| Crystal | Symmetry | Theory | Result |
|---|---|---|---|
| Sn2Pt2Sr | P2_1/m | r²SCAN | elastic modulus c11 141 GPa; elastic modulus c12 61.2 GPa; elastic modulus c13 84.5 GPa; elastic modulus c22 142 GPa; elastic modulus c23 83.3 GPa; elastic modulus c33 127 GPa |
| LaNiSn | Pnma | r²SCAN | elastic modulus c11 121 GPa; elastic modulus c12 46.3 GPa; elastic modulus c13 59.9 GPa; elastic modulus c22 123 GPa; elastic modulus c23 50.0 GPa; elastic modulus c33 83.0 GPa |
| CoFeTi4 | Cmmm | r²SCAN | elastic modulus c44 73.1 GPa; elastic modulus c55 96.4 GPa; elastic modulus c66 72.3 GPa |
| InBr2Cl | C2 | r²SCAN+rVV10 | elastic modulus c46 -1.1 GPa |
| Nb2AgF12 | P-1 | r²SCAN+rVV10 | elastic modulus c45 -2.1 GPa; elastic modulus c46 -0.8 GPa; elastic modulus c56 -2.9 GPa |
| Ba(N3)2 | P21/m | r²SCAN | elastic modulus c46 0.8 GPa |
| La6Ir3Sn | P21/m | r²SCAN | elastic modulus c46 -2.3 GPa |
| CuIrSrSi2 | I-4m2 | r²SCAN | elastic modulus c11 199 GPa; elastic modulus c12 60.5 GPa; elastic modulus c13 66.5 GPa; elastic modulus c33 114 GPa; elastic modulus c44 77.0 GPa; elastic modulus c66 32.4 GPa |
| NiS2F2 | P-1 | r²SCAN+rVV10 | elastic modulus c45 0.5 GPa; elastic modulus c46 0.1 GPa; elastic modulus c56 -4.2 GPa |
| CoP2O7 | P-1 | r²SCAN+U | elastic modulus c45 -21.0 GPa; elastic modulus c46 -12.1 GPa; elastic modulus c56 18.7 GPa |
| IrRhZr2 | Pm | r²SCAN | elastic modulus c11 229 GPa; elastic modulus c12 139 GPa; elastic modulus c13 113 GPa; elastic modulus c22 280 GPa; elastic modulus c23 178 GPa; elastic modulus c33 285 GPa |
| La5GeSe4 | I4/m | r²SCAN+rVV10 | elastic modulus c11 156 GPa; elastic modulus c12 39.0 GPa; elastic modulus c13 19.6 GPa; elastic modulus c33 178 GPa; elastic modulus c44 23.7 GPa; elastic modulus c66 42.3 GPa |
| Pd4MgP2 | Cmmm | r²SCAN | elastic modulus c44 38.1 GPa; elastic modulus c55 10.8 GPa; elastic modulus c66 52.4 GPa |
| La3Au4Al4 | Immm | r²SCAN | elastic modulus c44 30.6 GPa; elastic modulus c55 33.1 GPa; elastic modulus c66 25.8 GPa |
| Ga3Pd4Mg2 | C2/m | r²SCAN | elastic modulus c11 175 GPa; elastic modulus c12 86.2 GPa; elastic modulus c13 59.8 GPa; elastic modulus c22 197 GPa; elastic modulus c23 83.4 GPa; elastic modulus c33 158 GPa |
| AlCuPd2Mg2Y3 | Amm2 | r²SCAN | elastic modulus c44 33.0 GPa; elastic modulus c55 46.6 GPa; elastic modulus c66 35.7 GPa |
| ScIn2F6 | P-1 | r²SCAN | elastic modulus c45 8.1 GPa; elastic modulus c46 13.2 GPa; elastic modulus c56 21.1 GPa |
| LaMg5Ag2 | Immm | r²SCAN | elastic modulus c44 14.8 GPa; elastic modulus c55 33.7 GPa; elastic modulus c66 37.0 GPa |
| ZnPtY | P-62m | r²SCAN | elastic modulus c11 155 GPa; elastic modulus c12 86.6 GPa; elastic modulus c13 94.9 GPa; elastic modulus c33 142 GPa; elastic modulus c44 38.1 GPa |
| Ga2ZnRh4Fe | P4/mmm | r²SCAN | elastic modulus c11 354 GPa; elastic modulus c12 130 GPa; elastic modulus c13 159 GPa; elastic modulus c33 322 GPa; elastic modulus c44 114 GPa; elastic modulus c66 80.3 GPa |
| NpPO4F | P2_1/c | r²SCAN | elastic modulus c11 267 GPa; elastic modulus c12 83.1 GPa; elastic modulus c13 44.6 GPa; elastic modulus c22 221 GPa; elastic modulus c23 82.2 GPa; elastic modulus c33 212 GPa |
| AlZr3CN | P-3m1 | r²SCAN | elastic modulus c11 319 GPa; elastic modulus c12 80.2 GPa; elastic modulus c13 95.0 GPa; elastic modulus c33 273 GPa; elastic modulus c44 117 GPa; elastic modulus c14 2.6 GPa |
| C8H8CdN6S2 | P2_1/c | r²SCAN+rVV10 | elastic modulus c44 10.4 GPa; elastic modulus c55 5.3 GPa; elastic modulus c66 7.2 GPa; elastic modulus c15 4.9 GPa; elastic modulus c25 -0.8 GPa; elastic modulus c35 0.4 GPa |
| Pt6Cr2B | Fm-3m | r²SCAN | elastic modulus c11 292 GPa; elastic modulus c12 186 GPa; elastic modulus c44 50.1 GPa |